First-principles data

DFT (LDA) predicts that NbSSe (space group Pm) (remark: doubtful) has a density of states within about 0.4 eV of the Fermi energy of 0.654 states/eV per atom.
PBE+D3(BJ) gives a sheet of Sn5S9Se (space group Cm) (1 layer) an average distance from each atom to its closest neighbor of 2.588 Å, a separation of the outermost nuclei along the surface normal of 3.228 Å, an a-axis lattice constant of 3.685 Å and a length of lattice vector b of 31.82 Å.
DFT-PBE gives a (100)-oriented monoclinic Hg$_5$Se$_2$Te$_3$ surface (space group C2, monoclinic) (5.1 Å thin film) (remark: doubtful: the cells may differ in a second way, such as a distortion that only some of them made, so their differences needn't come from the stated change) a surface energy γ of 0.19 J/m².
PBE+D3(BJ) gives a (100)-oriented orthorhombic As$_2$In$_5$P$_2$Sb surface (space group Imm2, orthorhombic) (6.6 Å thin film) an EA of 4.32 eV.
PBE+D3 gives a (100)-oriented tetragonal Hg$_4$MgS$_5$ surface (space group I-4m2, tetragonal) (8.3 Å thin film) an ionisation energy of 5.51 eV.
optB88-vdW predicts that a (110)-oriented monoclinic Mo$_4$Ti$_3$ surface (space group C2/m, monoclinic) (4.2 Å thin film) (remark: doubtful: it includes the strain energy of another functional's geometry) has a surface energy γ of 2.64 J/m².
r2SCAN+rVV10 gives a (100)-oriented tetragonal Co$_2$Ge$_2$Y surface (space group I4/mmm, tetragonal) (3.9 Å thin film) (remark: doubtful: it includes the strain energy of another functional's geometry) a surface energy γ of 2.02 J/m².
DFT-PBEsol predicts that a (110)-oriented tetragonal Li$_4$N$_2$Sr surface (space group I4$_1$/amd, tetragonal) (4.0 Å thin film) has a surface energy γ of 1.44 J/m².
DFT-PBEsol predicts that hexagonal LiMgPt$_4$ (space group P-6, hexagonal) has a density of states within about 0.4 eV of the Fermi energy of 0.532 states/eV per atom.
DFT-PBEsol predicts that monoclinic AlAsGa$_2$InP$_3$ (space group Pm, monoclinic) has an a-axis lattice constant of 6.873 Å, a length of lattice vector b of 3.965 Å and a c of 6.884 Å.
DFT-PBE predicts that magnesium incorporated on the tin sublattice (Mg$_\text{Sn}$) in cubic Ge$_4$Si$_3$Sn (space group P-43m, cubic) (substituted fraction x = 1/4) (remark: doubtful: it includes the strain energy of another functional's geometry) has a ΔE$_{sub}$ of 1.19 eV.
DFT-PBE gives a neutral niobium antisite on the molybdenum site (Nb$_\text{Mo}$) in orthorhombic MoN$_2$Nb (space group Pmm2, orthorhombic) (32-site supercell) a density of states within about 0.4 eV of the Fermi energy of 0.376 states/eV per atom.
HSEsol gives the (11-20) surface of PbSnSeTe (space group R3m) (8.7 Å film) a calculated E$_g$ (direct) of 1.208 eV.
PBE0 predicts that Cl substituting for S (site 2 of 2) in SnPt3S4Se4 (space group P2/m) (12.5% Cl) has a calculated E$_{gap}$ (HOMO-LUMO) of 0.000 eV.
BLYP gives the (100) surface of VWN2 (space group Imm2) (5.6 Å film) a density of states within about 0.2 eV of the Fermi energy of 0.703 states/eV per atom.
DFT-PBEsol predicts that a (110)-oriented half-Heusler AuScSn surface (6.8 Å thin film) has a surface energy γ of 1.45 J/m².